Within HSE, wurtzite-type AlN with indium on 25% of the cation sites, filling adjoining basal planes sequentially (no external stress, supercell composition Al36In12N48, one polar domain) (remark: not checked against measurements) is found to have an elastic constant C11 of 333 GPa, an elastic constant C12 of 122 GPa, an elastic constant C13 of 105 GPa, an elastic constant C33 of 372 GPa and an elastic constant C44 of 86 GPa.